Relaxed structures from a DFT study of Cd on Si's site at the Lomer edge dislocation in Si (Fd-3m)

They can include metastable forms and reference structures, such as a clean host or a free molecule. Learned potentials proposed many of the starting structures, and made any amorphous part.

The defect in the dipole's cell (CdSi559), relaxed in r2SCAN:
560
Lattice="19.118 -19.3038 -1.9265 19.1181 19.3038 1.9234 0 0 15.3992" pbc="T T T"
Si 19.201 -17.256 -0.004
Si 21.218 -15.875 -0.003
Si 17.391 -15.849 -0.005
Si 19.65 -11.76 -0.002
Si 23.498 -11.781 0.029
Si 15.916 -11.678 -0.013
Si 12.146 -11.549 -0.008
Si 21.6 -10.402 0.029
Si 25.451 -10.376 0.006
Si 10.21 -10.288 -0.003
Si 14.08 -10.281 -0.009
Si 17.826 -10.309 -0.013
Si 8.279 -6.473 -0.002
Si 12.124 -6.467 -0.004
Si 15.849 -6.291 0
Si 23.366 -6.172 0.003
Si 27.34 -6.036 0.001
Si 31.27 -6.035 -0.001
Si 10.199 -5.238 -0.004
Si 6.493 -5.026 -0.002
Si 13.909 -5.018 -0.006
Si 17.563 -4.747 0.041
Si 25.268 -4.747 0.003
Si 33.334 -4.742 -0.002
Si 29.304 -4.574 0.001
Si 9.003 -1.248 -0.003
Si 11.383 -1.241 -0.002
Si 5.412 -0.77 -0.001
Si 1.541 -0.714 -0.002
Si 14.963 -0.747 -0.001
Si 18.842 -0.701 0.007
Si 22.716 -0.666 0.006
Si 35.903 -0.671 -0.005
Si 26.661 -0.544 0.001
Si 31.96 -0.547 -0.003
Si 19.483 -6.088 0.11
Si 21.384 -4.771 0.052
Si 18.849 -18.599 1.921
Si 17.584 -14.496 1.921
Si 21.401 -14.509 1.925
Si 23.416 -13.169 1.943
Si 19.536 -13.119 1.924
Si 15.839 -12.994 1.915
Si 10.202 -9.009 1.923
Si 14.061 -9.002 1.92
Si 17.803 -8.961 1.908
Si 21.544 -8.948 1.917
Si 25.444 -8.935 1.927
Si 29.309 -8.925 1.925
Si 8.267 -7.748 1.923
Si 12.134 -7.744 1.919
Si 15.905 -7.614 1.916
Si 23.464 -7.568 1.93
Si 19.634 -7.519 1.947
Si 27.37 -7.483 1.927
Si 10.197 -3.993 1.922
Si 6.584 -3.726 1.923
Si 13.811 -3.712 1.919
Si 17.352 -3.404 1.945
Si 25.157 -3.34 1.928
Si 33.461 -3.344 1.922
Si 29.31 -3.11 1.925
Si 8.505 -2.481 1.921
Si 11.883 -2.476 1.922
Si 4.987 -2.102 1.924
Si 15.378 -2.056 1.941
Si 19.197 -2.038 1.937
Si 23.068 -1.991 1.947
Si 35.568 -2.024 1.92
Si 27.054 -1.895 1.926
Si 31.565 -1.897 1.922
Si 7.941 1.89 1.924
Si 12.441 1.904 1.924
Si 3.941 2.014 1.924
Si 16.446 2.029 1.927
Si 20.308 2.06 1.929
Si 24.106 2.101 1.928
Si 34.522 2.094 1.919
Si 27.629 2.481 1.921
Si 31.005 2.478 1.919
Si 10.191 3.115 1.925
Si 6.047 3.335 1.926
Si 14.34 3.348 1.926
Si 18.29 3.442 1.928
Si 22.121 3.464 1.929
Si 25.707 3.723 1.924
Si 32.929 3.721 1.916
Si 29.32 3.996 1.92
Si 8.259 7.482 1.929
Si 12.131 7.486 1.926
Si 16.038 7.573 1.926
Si 19.882 7.565 1.925
Si 23.619 7.624 1.924
Si 27.391 7.749 1.922
Si 10.194 8.927 1.927
Si 14.057 8.936 1.926
Si 17.957 8.957 1.925
Si 21.728 8.985 1.924
Si 25.465 9.01 1.923
Si 23.683 12.992 1.922
Si 16.109 13.136 1.925
Si 19.977 13.107 1.924
Si 18.112 14.495 1.923
Si 21.93 14.485 1.923
Si 21.233 -3.399 1.952
Si 19.2 -17.258 3.847
Si 17.391 -15.85 3.846
Si 21.217 -15.877 3.848
Si 15.902 -11.678 3.836
Si 19.632 -11.74 3.841
Si 23.468 -11.738 3.848
Si 12.133 -11.554 3.845
Si 10.2 -10.291 3.847
Si 14.058 -10.291 3.841
Si 17.79 -10.314 3.826
Si 21.553 -10.342 3.843
Si 8.277 -6.473 3.847
Si 12.121 -6.468 3.844
Si 15.832 -6.3 3.841
Si 31.271 -6.035 3.849
Si 10.198 -5.239 3.846
Si 6.492 -5.027 3.847
Si 13.902 -5.016 3.842
Si 17.579 -4.799 3.844
Si 33.335 -4.742 3.848
Si 9.001 -1.249 3.846
Si 11.382 -1.24 3.846
Si 5.412 -0.77 3.849
Si 1.541 -0.715 3.848
Si 35.903 -0.671 3.845
Si 31.961 -0.547 3.846
Si 7.547 0.541 3.849
Si 3.605 0.662 3.849
Si 34.096 0.762 3.844
Si 28.125 1.247 3.847
Si 30.506 1.245 3.845
Si 25.613 5.024 3.85
Si 33.024 5.025 3.838
Si 29.322 5.242 3.844
Si 27.4 6.474 3.848
Si 31.246 6.478 3.841
Si 17.956 10.348 3.85
Si 21.726 10.32 3.849
Si 25.461 10.294 3.848
Si 16.037 11.734 3.85
Si 19.88 11.74 3.849
Si 23.616 11.679 3.847
Si 22.119 15.84 3.847
Si 18.291 15.865 3.848
Si 20.309 17.246 3.847
Si 25.446 -10.369 3.852
Si 19.531 -6.187 3.866
Si 23.391 -6.163 3.855
Si 27.346 -6.034 3.852
Si 21.394 -4.795 3.861
Si 25.283 -4.737 3.854
Si 29.308 -4.572 3.85
Si 14.952 -0.735 3.858
Si 18.845 -0.695 3.856
Si 22.727 -0.644 3.866
Si 26.664 -0.542 3.851
Si 12.825 0.562 3.855
Si 16.777 0.679 3.854
Si 20.657 0.723 3.858
Si 24.537 0.781 3.861
Si 10.193 4.576 3.851
Si 6.184 4.718 3.862
Si 14.216 4.746 3.851
Si 18.112 4.814 3.851
Si 21.931 4.82 3.852
Si 8.233 6.034 3.853
Si 12.155 6.039 3.851
Si 16.109 6.171 3.851
Si 19.978 6.199 3.851
Si 23.686 6.312 3.85
Si 14.056 10.371 3.851
Si 12.128 11.821 3.851
Si 18.848 -18.602 5.77
Si 17.582 -14.49 5.767
Si 21.396 -14.501 5.769
Si 19.533 -13.11 5.766
Si 23.395 -13.137 5.774
Si 15.829 -12.997 5.758
Si 10.2 -9.009 5.771
Si 14.057 -9.005 5.766
Si 17.789 -8.98 5.753
Si 21.55 -8.957 5.775
Si 25.444 -8.934 5.778
Si 29.308 -8.925 5.776
Si 8.266 -7.748 5.772
Si 12.132 -7.744 5.769
Si 15.9 -7.617 5.763
Si 19.631 -7.555 5.765
Si 23.465 -7.567 5.779
Si 27.37 -7.482 5.777
Si 10.196 -3.993 5.77
Si 6.583 -3.727 5.772
Si 13.804 -3.714 5.767
Si 17.379 -3.446 5.766
Si 21.213 -3.427 5.785
Si 25.159 -3.339 5.78
Si 33.461 -3.344 5.772
Si 29.309 -3.111 5.775
Si 8.504 -2.483 5.77
Si 11.881 -2.474 5.771
Si 4.987 -2.104 5.773
Si 15.392 -2.081 5.77
Si 19.195 -2.044 5.779
Si 23.055 -2.012 5.783
Si 35.567 -2.025 5.77
Si 27.055 -1.892 5.777
Si 31.565 -1.897 5.772
Si 7.944 1.886 5.779
Si 12.432 1.913 5.774
Si 3.941 2.013 5.775
Si 16.447 2.033 5.777
Si 20.306 2.065 5.78
Si 24.108 2.107 5.784
Si 34.522 2.095 5.769
Si 27.628 2.481 5.772
Si 31.004 2.478 5.769
Si 10.188 3.118 5.776
Si 6.051 3.328 5.782
Si 14.338 3.349 5.776
Si 18.289 3.446 5.778
Si 22.121 3.467 5.78
Si 25.708 3.728 5.78
Si 32.928 3.721 5.764
Si 29.319 3.996 5.77
Si 8.255 7.484 5.777
Si 12.128 7.487 5.776
Si 16.036 7.573 5.776
Si 19.88 7.565 5.776
Si 23.616 7.624 5.775
Si 27.385 7.748 5.773
Si 10.19 8.929 5.777
Si 14.055 8.937 5.776
Si 17.955 8.958 5.775
Si 21.725 8.985 5.774
Si 25.46 9.01 5.773
Si 23.682 12.991 5.772
Si 16.11 13.136 5.774
Si 19.976 13.107 5.773
Si 18.112 14.495 5.773
Si 21.929 14.484 5.772
Si 19.2 -17.259 7.692
Si 17.391 -15.853 7.688
Si 21.217 -15.878 7.69
Si 15.894 -11.685 7.681
Si 19.63 -11.743 7.692
Si 23.466 -11.737 7.701
Si 12.131 -11.554 7.692
Si 25.443 -10.369 7.703
Si 10.199 -10.29 7.696
Si 14.055 -10.292 7.689
Si 17.783 -10.323 7.673
Si 21.548 -10.342 7.707
Si 8.275 -6.473 7.697
Si 12.118 -6.468 7.693
Si 15.825 -6.3 7.686
Si 19.521 -6.191 7.665
Si 23.388 -6.167 7.707
Si 27.343 -6.035 7.703
Si 31.27 -6.035 7.7
Si 10.195 -5.238 7.696
Si 6.491 -5.026 7.698
Si 13.898 -5.014 7.693
Si 17.573 -4.799 7.689
Si 21.387 -4.803 7.709
Si 25.28 -4.739 7.705
Si 33.333 -4.741 7.698
Si 29.306 -4.572 7.701
Si 9.002 -1.254 7.697
Si 11.381 -1.24 7.696
Si 5.413 -0.773 7.698
Si 1.54 -0.717 7.697
Si 14.949 -0.734 7.681
Si 18.841 -0.7 7.702
Si 22.713 -0.663 7.706
Si 35.902 -0.673 7.694
Si 26.66 -0.544 7.704
Si 31.958 -0.548 7.696
Si 7.55 0.534 7.699
Si 12.823 0.562 7.691
Si 3.604 0.658 7.698
Si 16.776 0.678 7.699
Si 20.653 0.718 7.704
Si 24.527 0.767 7.709
Si 34.094 0.76 7.693
Si 28.12 1.246 7.698
Si 30.502 1.242 7.692
Si 10.189 4.577 7.701
Si 6.169 4.737 7.7
Si 14.214 4.746 7.701
Si 18.11 4.814 7.703
Si 21.929 4.822 7.704
Si 25.612 5.028 7.704
Si 33.019 5.022 7.688
Si 29.317 5.24 7.696
Si 8.228 6.038 7.702
Si 12.152 6.04 7.701
Si 16.107 6.172 7.701
Si 19.976 6.2 7.702
Si 23.683 6.313 7.701
Si 27.397 6.475 7.699
Si 31.239 6.473 7.692
Si 17.955 10.348 7.7
Si 21.725 10.32 7.699
Si 25.46 10.294 7.697
Si 14.055 10.371 7.701
Si 16.036 11.734 7.7
Si 19.879 11.74 7.699
Si 23.615 11.679 7.697
Si 12.127 11.822 7.701
Si 22.118 15.839 7.697
Si 18.291 15.864 7.697
Si 20.308 17.245 7.696
Si 18.848 -18.599 9.619
Si 17.582 -14.5 9.612
Si 21.401 -14.511 9.614
Si 23.41 -13.164 9.608
Si 19.535 -13.124 9.609
Si 15.823 -13.014 9.594
Si 10.199 -9.009 9.62
Si 14.054 -9.004 9.611
Si 17.781 -8.979 9.587
Si 21.537 -8.953 9.637
Si 25.439 -8.935 9.63
Si 29.306 -8.925 9.626
Si 8.265 -7.747 9.623
Si 12.13 -7.743 9.619
Si 15.896 -7.614 9.61
Si 23.456 -7.571 9.632
Si 19.614 -7.538 9.578
Si 27.366 -7.484 9.628
Si 10.193 -3.994 9.622
Si 6.582 -3.727 9.623
Si 13.803 -3.71 9.616
Si 17.336 -3.399 9.581
Si 21.199 -3.441 9.64
Si 25.149 -3.347 9.634
Si 33.459 -3.344 9.622
Si 29.305 -3.113 9.626
Si 8.503 -2.483 9.623
Si 11.877 -2.474 9.621
Si 4.986 -2.103 9.624
Si 15.367 -2.051 9.6
Si 19.188 -2.044 9.629
Si 23.046 -2.02 9.635
Si 35.566 -2.025 9.62
Si 27.047 -1.898 9.63
Si 31.562 -1.898 9.623
Si 7.944 1.887 9.62
Si 12.441 1.904 9.623
Si 3.941 2.013 9.62
Si 16.446 2.029 9.625
Si 20.306 2.06 9.629
Si 24.103 2.101 9.631
Si 34.521 2.093 9.616
Si 27.627 2.481 9.624
Si 31 2.473 9.617
Si 10.191 3.114 9.624
Si 6.05 3.33 9.617
Si 14.339 3.348 9.625
Si 18.288 3.442 9.626
Si 22.117 3.464 9.628
Si 25.704 3.723 9.627
Si 32.922 3.713 9.609
Si 29.318 3.995 9.621
Si 8.252 7.485 9.627
Si 12.127 7.487 9.626
Si 16.035 7.573 9.626
Si 19.879 7.566 9.626
Si 23.615 7.626 9.625
Si 27.385 7.75 9.623
Si 10.189 8.929 9.627
Si 14.054 8.937 9.626
Si 17.954 8.958 9.625
Si 21.725 8.986 9.624
Si 25.46 9.011 9.623
Si 23.681 12.991 9.622
Si 16.109 13.136 9.625
Si 19.975 13.107 9.623
Si 18.111 14.495 9.623
Si 21.928 14.484 9.622
Si 19.402 -6.115 11.405
Si 19.2 -17.257 11.544
Si 17.39 -15.85 11.541
Si 21.217 -15.875 11.543
Si 19.645 -11.766 11.533
Si 23.485 -11.772 11.526
Si 15.886 -11.709 11.516
Si 12.14 -11.55 11.544
Si 17.788 -10.358 11.482
Si 21.582 -10.39 11.537
Si 10.206 -10.288 11.546
Si 14.072 -10.284 11.539
Si 8.275 -6.474 11.548
Si 12.116 -6.468 11.543
Si 15.824 -6.291 11.526
Si 31.267 -6.035 11.55
Si 10.193 -5.237 11.548
Si 6.49 -5.026 11.549
Si 13.893 -5.011 11.542
Si 17.529 -4.731 11.495
Si 33.331 -4.742 11.548
Si 9.001 -1.248 11.546
Si 11.382 -1.241 11.547
Si 5.412 -0.77 11.548
Si 1.54 -0.715 11.547
Si 14.962 -0.747 11.547
Si 35.902 -0.671 11.544
Si 31.959 -0.548 11.546
Si 7.546 0.542 11.547
Si 12.832 0.555 11.549
Si 3.604 0.662 11.547
Si 34.095 0.761 11.543
Si 28.122 1.244 11.548
Si 30.504 1.243 11.545
Si 10.192 4.575 11.55
Si 6.18 4.721 11.54
Si 25.613 5.026 11.55
Si 33.012 5.011 11.534
Si 29.32 5.243 11.546
Si 8.231 6.035 11.55
Si 23.684 6.312 11.55
Si 27.398 6.475 11.547
Si 31.243 6.477 11.542
Si 21.724 10.32 11.549
Si 25.459 10.294 11.547
Si 16.035 11.734 11.55
Si 19.879 11.741 11.549
Si 23.614 11.68 11.548
Si 22.117 15.84 11.547
Si 18.29 15.865 11.548
Si 20.308 17.245 11.546
Si 25.444 -10.374 11.552
Si 23.357 -6.188 11.569
Si 27.333 -6.038 11.555
Si 21.349 -4.825 11.571
Si 25.258 -4.753 11.56
Si 29.3 -4.575 11.551
Si 18.84 -0.702 11.554
Si 22.713 -0.667 11.558
Si 26.659 -0.544 11.553
Si 16.778 0.677 11.55
Si 20.653 0.715 11.553
Si 24.525 0.765 11.555
Si 14.216 4.745 11.55
Si 18.111 4.812 11.551
Si 21.93 4.82 11.552
Si 12.154 6.038 11.55
Si 16.109 6.171 11.551
Si 19.977 6.198 11.551
Si 17.954 10.348 11.55
Si 14.054 10.371 11.551
Si 12.125 11.821 11.551
Si 17.699 -9.095 13.403
Si 18.849 -18.598 13.47
Si 17.585 -14.497 13.467
Si 21.401 -14.507 13.47
Si 19.535 -13.119 13.467
Si 23.401 -13.146 13.474
Si 15.842 -12.992 13.462
Si 21.612 -9.111 13.491
Si 10.212 -9.01 13.471
Si 14.085 -8.999 13.464
Si 25.448 -8.938 13.481
Si 29.313 -8.927 13.475
Si 8.275 -7.747 13.473
Si 12.15 -7.74 13.469
Si 15.947 -7.586 13.459
Si 23.443 -7.604 13.489
Cd 19.708 -7.477 13.478
Si 27.375 -7.488 13.478
Si 10.195 -3.992 13.472
Si 6.584 -3.725 13.473
Si 13.805 -3.715 13.47
Si 17.371 -3.442 13.474
Si 21.187 -3.447 13.493
Si 25.145 -3.346 13.479
Si 33.459 -3.344 13.472
Si 29.304 -3.113 13.475
Si 8.505 -2.48 13.472
Si 11.881 -2.474 13.472
Si 4.987 -2.102 13.473
Si 15.391 -2.079 13.472
Si 19.187 -2.043 13.481
Si 23.036 -2.028 13.48
Si 35.567 -2.024 13.47
Si 27.045 -1.898 13.476
Si 31.562 -1.897 13.472
Si 7.941 1.89 13.473
Si 12.441 1.903 13.474
Si 3.94 2.014 13.472
Si 16.447 2.029 13.476
Si 20.307 2.059 13.478
Si 24.106 2.102 13.478
Si 34.522 2.093 13.467
Si 27.629 2.482 13.472
Si 31.004 2.477 13.47
Si 10.191 3.115 13.475
Si 6.047 3.336 13.472
Si 14.34 3.348 13.475
Si 18.29 3.442 13.477
Si 22.119 3.463 13.477
Si 25.706 3.724 13.474
Si 32.929 3.72 13.466
Si 29.32 3.996 13.471
Si 8.255 7.483 13.476
Si 12.129 7.486 13.476
Si 16.037 7.572 13.476
Si 19.881 7.565 13.476
Si 23.617 7.625 13.474
Si 27.389 7.75 13.472
Si 10.192 8.927 13.476
Si 14.056 8.936 13.476
Si 17.956 8.957 13.475
Si 21.727 8.985 13.474
Si 25.463 9.011 13.473
Si 23.681 12.992 13.473
Si 16.108 13.136 13.474
Si 19.975 13.107 13.474
Si 18.11 14.495 13.473
Si 21.928 14.485 13.473
Si 7.547 0.541 15.398
Si 12.833 0.555 15.398
Si 3.605 0.663 15.398
Si 16.779 0.677 15.401
Si 20.655 0.716 15.404
Si 24.526 0.766 15.401
Si 34.096 0.762 15.393
Si 28.123 1.244 15.396
Si 30.505 1.243 15.395
Si 10.191 4.575 15.4
Si 6.172 4.732 15.399
Si 14.216 4.745 15.4
Si 18.112 4.812 15.401
Si 21.931 4.819 15.402
Si 25.615 5.026 15.399
Si 33.027 5.024 15.39
Si 29.324 5.243 15.395
Si 8.23 6.036 15.401
Si 12.154 6.038 15.4
Si 16.109 6.17 15.401
Si 19.978 6.198 15.401
Si 23.687 6.312 15.399
Si 27.402 6.475 15.397
Si 31.249 6.479 15.392
Si 17.958 10.348 15.4
Si 21.729 10.32 15.399
Si 25.466 10.294 15.398
Si 14.058 10.371 15.4
Si 16.038 11.734 15.399
Si 19.882 11.74 15.398
Si 23.62 11.679 15.397
Si 12.131 11.821 15.401
Si 22.118 15.841 15.397
Si 18.29 15.865 15.397
Si 20.308 17.247 15.396
